DFT results

* amorphous InGaZnO4, In atom (with a share of the trapped electrons; neighbours O at 2.13, 2.13, 2.15 and 2.34 Å; nearest metal In at 2.92 Å; 5.3 Å from the defect) at interstitial H (charge -1; as a hydroxyl; nearest metals Zn at 2.4 Å, Ga at 2.6 Å, In at 2.6 Å, In at 2.9 Å and Zn at 3.2 Å): r²SCAN (remark: not checked against measurements; a learned potential made the glass; it may ionize in a larger cell; metals trap two of the electrons, and in HSE06 such forms are almost never as stable as charge +1; includes a lasting rearrangement of the glass; without the cell's charged background, about 0.2 eV higher per unit of positive charge; with the core hole its sign may differ) In 1s binding energy shift in the initial-state approximation, relative to the In mean in the pristine film 0.47 eV, initial-state indium 1s core-electron binding energy minus that of the same atom without the defect -0.13 eV